Computed values

vdW-DF3-opt2 gives Au2SiSe3 [Cmc21] (remark: doubtful: it relaxed to a cell whose proportions differ from the given one's by over 8%) a V/N of 25.0 A^3/atom.
DFT-r2SCAN gives trigonal TiTa₂Si₂C₅ [P3m1] (-1.5% biaxial strain in the (11-20) plane) a V/N of 12.2 A^3/atom.